First-principles data

Task: estimate the HSE06 + Boltzmann transport with a constant mean free path result for monoclinic Re3P4 in C2/m (r²SCAN geometry, b < c < a setting) (remark: not checked against measurements).
Answer: Δρ⊥/ρ0 (orbital, averaged over three axes, Bλ = 100 T·nm) 0.66 %, Δρ⊥/ρ0 (orbital, averaged over three axes, Bλ = 1000 T·nm) 24 %, longitudinal orbital magnetoresistance Δρ/ρ at Bℓ = 100 T nm, averaged over three axes 0.46 % and longitudinal orbital magnetoresistance Δρ/ρ at Bℓ = 1000 T nm, averaged over three axes 18 %

Task: estimate the ωB97M-V/SMD//B3LYP-D4 with no outer waters result for the aqueous [Co(H2PO4)2(H2O)4] complex (octahedral, quartet, ligand bound by 2 phosphoryl O, protonated at phosphoryl O ×4; ligand, in any protonation state: phosphate).
Answer: highest occupied orbital eigenvalue εH -10.006 eV, LUMO energy (may be a diffuse state) 0.540 eV, continuum solvation energy -215.9 kJ mol⁻¹ and electric dipole moment 14.91 D

Q: What does HSE06 give for substitutional P on the Al site (P_Al) in wurtzite AlN (q = +1, S = 1/2, approximate Cs symmetry) (remark: this charge is never the stable one)?
A: The N↑ − N↓ summed over all Al atoms is 0.22 electrons, the N↑ − N↓ summed over all N atoms is 0.41 electrons and the N↑ − N↓ summed over all P atoms is 0.37 electrons.

Q: What does HSE06 on r2SCAN geometries give for an H atom (neighbours Ga at 1.62 Å (which has 3 O), Ga at 1.89 Å (4 O); nearest O at 2.50 and 2.69 Å) at an O vacancy holding one H (charge -1; as H on metal; the missing O was bonded to 1 In and 2 Ga; nearest metals Ga at 1.9 Å, Ga at 2.0 Å, In at 2.2 Å, In at 3.1 Å and Ga at 3.2 Å) in amorphous In-Ga-O with In:Ga = 1:1 (remark: such values missed their lab check, which had only other elements; a learned potential made the glass; it may ionize in a larger cell; metals trap two of the electrons, and in HSE06 such forms are almost never as stable as charge +1)?
A: The ²H quadrupole coupling constant C_Q is 0.085 MHz and the quadrupolar asymmetry parameter ηQ is 0.11.

Task: estimate the scalar-relativistic r2SCAN result for an isolated pair of neutral Hf and Au atoms (lowest electronic state found).
Answer: relative energy E_rel of the second-lowest vs. the lowest electronic configuration found at 1.1 Å 0.19 eV, relative energy E_rel of the second-lowest vs. the lowest electronic configuration found at 1.2 Å 0.21 eV, relative energy E_rel of the second-lowest vs. the lowest electronic configuration found at 1.3 Å 0.08 eV, relative energy E_rel of the second-lowest vs. the lowest electronic configuration found at 1.4 Å 0.02 eV, relative energy E_rel of the second-lowest vs. the lowest electronic configuration found at 1.5 Å 0.01 eV and relative energy E_rel of the second-lowest vs. the lowest electronic configuration found at 1.8 Å 0.22 eV

Task: estimate the PBEsol result for cubic Pt in Fm-3m ((001)[110] shear loading, all other σij = 0) (remark: the same calculation in r2SCAN missed its lab check; sensitive to the electronic smearing; in r2SCAN an instability sets in before the peak).
Answer: ideal shear strength (ISS) taken as the first peak in true stress 6.14 GPa

Task: estimate the r2SCAN+rVV10 result for the band of the bend of CH bonded to two C (mixed with the C-C stretch of CH bonded to two C; the highest in wavenumber of 8 such; 2 modes per cell) at the reacting site after the step aniline → NHPh* + H* (aniline dissociates at a bond to H) on bare Cu(111) (0.9 nm² cell) (remark: not checked against measurements; the product may have lower forms).
Answer: infrared intensity I⊥ (per cell, field perpendicular to the surface plane) 4.7 km/mol

Q: What does LC-ωPBE-D3(BJ)/SMD//B3LYP-D4 give for the cleavage of the Hf–O bond by H2O2 (O–O bond retained) in water for the Hf(OH)3-OHf(OH)3 cluster model of HfO2 (3 extra explicit H2O, [etchant] = 1 M, incoming ligand coordinates to the metal first) (remark: this method missed its lab check; includes the metal's uptake of water; the metal may hold too few waters; forms with a further bridge, which can be much lower, were left out)?
A: The reactant-complex free energy at 25 °C, referenced to the free reactants is -51.2 kJ mol⁻¹, the Gibbs energy of activation Δ‡G for TS1 measured from the isolated reactants (formation of the Hf-O bond, 25 °C) is -40.2 kJ mol⁻¹, the ΔG of the first intermediate (bond unbroken, new non-aqua ligand on the metal) vs. separated reactants at 25 °C is -73.0 kJ mol⁻¹, the relative Gibbs energy of TS2 (hydrogen transfer, 25 °C, separated reactants as zero) is -74.5 kJ mol⁻¹, the Gibbs free energy change at 25 °C from the separated reactants to the second intermediate, with the bond intact and a new non-water ligand on the metal center is -79.0 kJ mol⁻¹ and the free-energy change from the separated reactants to the third transition state at 25 °C (formation of the Hf-O bond and transfer of 2 H) is -58.4 kJ mol⁻¹.

Task: estimate the r2SCAN+rVV10 result for one CO2 molecule in organosilica glass (SiCOH) with Si:CH3 = 3:1 (model composition Si30C10O55H30) (at the bottleneck of one simulation cell, centered 2.36 Å from the nearest atom of the unperturbed glass, shortest guest–host contact O···H 2.35 Å) (remark: the glass is a bond-switching model; one of the path's saddles is unconfirmed, so the barrier may be too low).
Answer: jump distance 3.3 angstrom, largest net atomic displacement in the glass network on barrier crossing 1.3 angstrom, single-hop migration barrier from the shallower site (coarser settings) 0.33 eV and migration energy Em for that individual jump from its deeper side, computed with coarser settings 0.40 eV

Q: What does DLPNO-CCSD(T)/CBS//B3LYP-D4 plus ωB97M-V/SMD solvation give for the aqueous-phase reaction between CH3C(O)OOH and GeH(OH)(GeH3)2 forming CH3COOH and Ge(OH)2(GeH3)2 (undissociated species, c = 1 mol/L, pure H2O as implicit solvent only) (remark: checked against only a few measurements)?
A: The reaction free energy at 25 °C is -386.0 kJ mol⁻¹.

Task: estimate the r2SCAN result for wurtzite AlN with Mg on 4.17% of the cation sites and Ta on 2.08% of the cation sites (stress-free, one quasi-random Al45Mg2TaN48 cell) (remark: not checked against measurements).
Answer: cell length a 3.127 angstrom and lattice constant c 4.992 angstrom

Task: estimate the RPBE//rev-vdW-DF2 result for RuOF4 on Ru(0001) (remark: the same calculation in rev-vdW-DF2 missed its lab check).
Answer: ΔE_ads (negative for stable adsorption) -2.98 eV and formation energy ΔEf with respect to solid ruthenium and gaseous HF, H2O and H2 1.61 eV

Task: estimate the LDA on r2SCAN+rVV10 geometries result for an isolated slab with 6 metal-atom layers built from bulk ferroelectric Pca21 HfO2 in the (001) orientation (polar axis along c, uptake of 4 H2O per face per 26 Å² cell, face polarity as cut) (remark: not checked against measurements; the film left that phase as it relaxed, and what it became depends on the search; some molecules are loosely bound and turn easily; sensitive to the arrangement of H).
Answer: vacuum level on the side the polarization points toward minus that on the opposite side -0.65 eV

Q: What does HSE06 on r2SCAN geometries give for an O atom (bonded to 1 In, 1 Ga and 1 Zn; 3.31 Å from the defect) at an O vacancy holding one H (charge +1; as H on metal; the missing O was bonded to 2 In and 1 Ga; nearest metals Ga at 1.7 Å, In at 2.2 Å, In at 2.3 Å, Zn at 2.7 Å and Zn at 3.5 Å) in amorphous mixed oxide of indium, gallium and zinc in the atomic proportions 4:2:3 (remark: such values missed their lab check; a learned potential made the glass)?
A: The ¹⁷O quadrupolar coupling constant C_Q is 6.40 MHz.

Task: estimate the RPBE//rev-vdW-DF2 result for splitting of chemisorbed C2H5 into adsorbed CH3CH and a hydrogen adatom on Si-terminated C54-type TiSi2(111) (remark: not checked against measurements).
Answer: surface reaction energy ΔE, each adsorbate in its own cell 0.56 eV

Task: estimate the PBEsol ΔSCF on r2SCAN+rVV10 geometries result for a surface Ga atom (bonded to 3 P; 0.6 Å below the surface's top heavy atom; one of 6 alike) of bare GaP(110) surface.
Answer: XPS chemical shift of Ga 2p3/2 from the substrate component 0.28 eV

Task: estimate the HSE06-D3(BJ)//r2SCAN+rVV10 result for the ligand transfer F* + Zn(CH3)2 → CH3* + ZnF(CH3), which hands CH3 to a top Al atom (originally bonded to 6 F) on α-AlF3(01-12) at its sixfold-coordinated site (1.92 nm² slab cell) (remark: not checked against measurements).
Answer: adsorption energy of the reactant in the initial state, negative when bound -1.07 eV, ΔE_rxn (separated reactants → separated products) 0.93 eV, ΔE from separated reactants to adsorbed products, prior to desorption 0.52 eV and desorption energy of the gaseous reaction product 0.41 eV

Task: estimate the r2SCAN result for an O atom (bonded to 1 In and 3 Zn; to 1 In and 2 Zn without the defect; 2.38 Å from the defect) at an O vacancy holding two H (charge 0; as two H on metals; the missing O was bonded to 1 In, 1 Ga and 1 Zn; nearest metals Ga at 1.8 Å, Zn at 2.2 Å, In at 2.3 Å, Zn at 2.8 Å and Ga at 3.6 Å) in amorphous-phase InGaZnO4 (remark: not checked against measurements; a learned potential made the glass; includes a lasting rearrangement of the glass; with the core hole its sign may differ).
Answer: initial-state chemical shift of the O 1s binding energy from its mean in the defect-free film 0.44 eV and initial-state O 1s core-level shift (CLS) from the same atom's binding energy in the pristine structure 0.75 eV

Task: estimate the ωB97M-V/SMD//B3LYP-D4 result for the oxidative reaction between the HO2⁻ ion and the Si–H bond of Si(GeH3)2(OH)–H (model cluster for SiGe) in aqueous medium (stepwise oxidative pathway, 1 M etchant, 3 added explicit waters) (remark: this method missed its lab check; probably too high, as this functional overestimates saddles with a long O-O bond).
Answer: electronic energy of the second transition state relative to the separated reactants (H-O forms, Si-H breaks, O-O breaks and H transfer) -5.9 kJ/mol

Q: What does transition-state theory with Eckart tunneling on ωB97M-V//ωB97X-D3(BJ) (ωB97X-V for some structures) give for the gas-phase reaction Ru(C6H6) + Si(OH)4 → RuH(OSi(OH)3)(C6H6) (second reactant: a molecular model of a silanol, in a model with no Si-H; surface modeled: silica) (remark: not checked against measurements; another of the model's groups binds in the highest saddle, which may lie too low; needs a change of spin, so may be far slower; overstated, as the saddle lies below the reactants)?
A: The log₁₀ reaction probability per collision (100 °C, singlet surface, high-pressure limit) is -3.8, the log₁₀ reaction probability per collision (200 °C, singlet surface, high-pressure limit) is -4.4, the log₁₀ reaction probability per collision (300 °C, singlet surface, high-pressure limit) is -4.7 and the log₁₀ reaction probability per collision (400 °C, singlet surface, high-pressure limit) is -4.9.

Q: What does PBE0-D3(BJ)//ωB97X-D3(BJ) give for the gas-phase reaction SiCl3(CH2CH2CH3) + HOSiH2OSiH2OH → SiCl2(CH2CH2CH3)(OSiH2OSiH2OH) + HCl (second reactant: a molecular model of a pair of neighbouring silanols; surface modeled: silica) (remark: not checked against measurements; a proton relay through the neighboring OH wasn't searched, and can be far lower; part of the path wasn't followed, so the barrier may be higher)?
A: The enthalpic barrier at 298 K from infinitely separated reactants along the singlet reaction path is 48.0 kJ mol⁻¹.

Q: What does r2SCAN on HSE06 geometries give for B on Si's site next to B on Si's site in 4H-SiC in P63mc (4H polytype, charge -1, spin 1/2, on the hexagonal site of Si and the hexagonal site of Si, about C1 symmetry, nucleus: B with 4 C at 1.67 to 1.79 Å, part of the defect, 1.67 Å from the atom with the most spin)?
A: The CQ(¹¹B) is -0.58 MHz and the local spin population from Voronoi analysis is -0.009 electrons.

Q: What does PBEsol give for Ir on a lattice site (Ir_Co) in alpha-Co (remark: the same calculation in RPBE missed its lab check)?
A: The V_rel is 4.7 Å³, the rate of change of formation energy with (001) in-plane biaxial tensile strain is -111 meV/% and the slope of defect formation energy vs. axial tensile strain, uniaxial stress in the [100] direction is -33 meV/%.

Q: What does PBEsol ΔSCF on HSE06 geometries give for a Hf atom (bonded to 6 O at 1.97 to 2.73 Å; 2.1 Å from the defect's centre; 4.8 Å into the amorphous HfO2 from the interface) at an O vacancy (charge +1; spin moment 1 μB; 5.5 Å into the amorphous HfO2 from the interface) in a stack of amorphous HfO2 on amorphous SiO2 (remark: atoms' shifts narrowly missed their lab check; one small model of the interface; the mean of any spin-split line; the frozen core made Hf's shifts 21% too large in test molecules)?
A: The Hf 4f core-level shift (CLS) referenced to the same atom in the defect-free cell is -0.12 eV.